Calculated properties

Calculations on CdSnO<sub>2</sub> [#99] with HSE06@PBE yield a computed band gap of 1.12 eV.
With DFT-PBE, we obtain for HoB<sub>2</sub> [#191] ((0001)-plane biaxial strain: -1%) a computed band gap of 0.00 eV.
With DFT-PBEsol, we obtain for Cu<sub>2</sub>SiP<sub>2</sub> [#47] a computed band gap of 0.00 eV.
With DFT-PBE, we obtain for WMoO6 [Cmm2] (+1.5% uniaxial strain along [010]) (remark: doubtful) a computed band gap of 1.35 eV.
With DFT-PBE, we obtain for ordered CdS<sub>0.5</sub>Se<sub>0.5</sub> [#156] a computed band gap of 0.78 eV.
With hybrid DFT (HSE06), we obtain for K2Li8NbSbO10 [P1] a computed band gap of 5.38 eV.
With GW (G₀W₀@PBE), we obtain for AlNbO<sub>4</sub> [#65] (under uniaxial strain of +2% in the [001] direction) a computed band gap of 3.13 eV.
Calculations on WHfS<sub>2</sub>Te<sub>2</sub> [#187] ((0001)-plane biaxial strain: -2%) with vdW-DF-C09 yield a computed band gap of 0.00 eV.